r2SCAN on r2SCAN+rVV10 geometries run on AlN(10-10) fully covered with Al-NH2 and N-H groups (one NH2 per top Al, one H per top N), surface N atom (bonded to Al, and to Ti of the adsorbate; accepting an H bond from N; 0.1 Å below the adsorbate-free surface's top heavy atom) beside the adsorbed product of the step N-H* + TiCl4 → N-TiCl3* + HCl, coverage 1.08 per nm² (remark: the product may have lower forms) finished: Bader charge on N in the ground state = -1.57 e, Bader charge on core-ionised N, counting the hole's positive charge = -1.27 e
DFT-r2SCAN run on wurtzite GaN, aluminum dopant on a gallium site complexed with a calcium dopant on a gallium site (Al_Ga–Ca_Ga), charge -1 finished: atoms-in-molecules (AIM) charge of one nitrogen atom 1.2 Å from the defect's center = -1.88 e, atoms-in-molecules (AIM) charge of one nitrogen atom 2.4 Å from the defect's center = -1.81 e, atoms-in-molecules (AIM) charge of one nitrogen atom 2.5 Å from the defect's center = -1.80 e, atoms-in-molecules (AIM) charge of one gallium atom 2.7 Å from the defect's center = 1.60 e, mean Bader charge per atom for 2 N atoms lying 2.8 Å from the defect center = -1.67 e, atoms-in-molecules (AIM) charge of one gallium atom 2.8 Å from the defect's center = 1.60 e
r2SCAN on r2SCAN+rVV10 geometries run on hydroxylated monoclinic ZrO2(-111) surface (4.5 bridging OH/nm²), N atom (in C4H13HfN2O; bonded to 2 C and Hf) of the adsorbed product of the step O-Hf(NMe2)3* + H2O → O-Hf(NMe2)2(OH)* + HNMe2 (earlier: Hf(NMe2)4 binds at O-H and loses NMe2 as HNMe2), coverage 0.75 per nm² (remark: the product may have lower forms) finished: Bader charge on N in the ground state = -1.32 e, Bader charge on core-ionised N, counting the hole's positive charge = -1.21 e, number of electrons gained by the adsorbate on core-hole formation from Bader analysis, which overestimates the charge transfer = 0.21
r2SCAN on r2SCAN+rVV10 geometries run on α-cristobalite SiO2(101) surface with 4.9 single silanol groups per nm², N atom (in C4H12NOSi; bonded to H, C and Si; accepting an H bond from O, donating an H bond to O) of the adsorbed product of the step O-SiH2(NHtBu)* + OH → O-SiH(NHtBu)(OH)* + H (earlier: SiH2(NHtBu)2 binds at O-H and loses NHtBu as tBuNH2), coverage 0.61 per nm² (remark: the product may have lower forms) finished: Bader charge on N in the ground state = -1.56 e, Bader charge on core-ionised N, counting the hole's positive charge = -1.38 e, number of electrons gained by the adsorbate on core-hole formation from Bader analysis, which overestimates the charge transfer = 0.15
DFT-r2SCAN run on beta-Si3N4 in P63/m, boron dopant on a silicon site complexed with a hafnium dopant on a silicon site (B_Si–Hf_Si), charge -1, atom: N with 1 B at 1.52 Å, 1 Si at 1.67 Å and 1 Hf at 1.97 Å, 1.5 Å from the defect finished: ground-state Bader charge of N = -2.06 e, change in N Bader charge relative to the perfect crystal = 0.25 e